Within r²SCAN+U+rVV10, Co1 O6 Ru2 (space group P-31m) is found to have a formation energy of -1.16 eV atom⁻¹.
half-Heusler MgAuSn was studied in DFT-PBE, where its crystallographic density Dx equals 8.17 g/cm3, its E_hull (compound itself excluded from the hull) equals -41 meV/atom, its E_coh per atom equals 3.02 eV atom⁻¹ and its N(EF) equals 0.35 per eV per atom.
Ar2 Bi1 F6 Mo1 (space group Fm-3m) was studied in r²SCAN+U, where its calculated bandgap energy equals 4.06 eV.
Within DFT-PBE, Ba1 Mg2 P2 (space group P-3m1) is found to have a calculated min. direct gap of 1.81 eV.
Within DFT-PBE, tetragonal scheelite BiVO4 (space group I41/a) is found to have a crystallographic density Dx of 6.84 g/cm3, an E_hull (compound itself excluded from the hull) of 23 meV/atom and an E_coh per atom of 5.36 eV atom⁻¹. When BiVO4 (pucherite, Pbcn) is measured, the density is 6.57 g/cm³.
Within DFT-r2SCAN, Mn4Co8Sn3Sb (space group Pm-3m) is found to have a crystallographic density Dx of 9.21 g/cm3, an E_hull (compound itself excluded from the hull) of -2 meV/atom, an E_coh per atom of 4.09 eV atom⁻¹ and a N(EF) of 0.31 per eV per atom.
Within DFT-r2SCAN, B2 Co4 Hf2 Nb1 Rh1 (space group P4/mbm) is found to have a net magnetization of 0.38 μB/atom.
MgBeF4 (space group I-4) was studied in DFT-HSE06, where its calculated bandgap energy equals 9.26 eV.
Cu1 Li2 Rb1 S2 (space group I4/mmm) was studied in DFT-HSE06, where its calculated bandgap energy equals 3.82 eV.
Within DFT-r2SCAN, Gd1 I5 Te1 Ti1 (space group P1) is found to have a largest atom-resolved magnetic moment of 7.00 μB, a saturation magnetic polarisation Js of 0.25 T and a min(E_non-FM) − EFM of 0.0 meV per magnetic atom.
Ag1 Al1 F6 Tl2 (space group Fm-3m) was studied in DFT-r2SCAN, where its formation energy equals -2.60 eV atom⁻¹.
Ca1 Mg1 Mn1 N2 (space group P21/m) was studied in DFT-HSE06, where its calculated min. direct gap equals 2.13 eV.